Simulation summary

- Ca2MnI6 in R-3, sheet, 2 layers: r²SCAN+rVV10 E$_{vac}$ − E$_{VBM}$ 6.45 eV
- Pb$_{5}$CdS$_{6}$ in No. 12, (010) face, 12.3 Å film: SCAN (remark: doubtful: it includes the strain energy of another functional's geometry) γ$_{surf}$ 0.40 J/m^2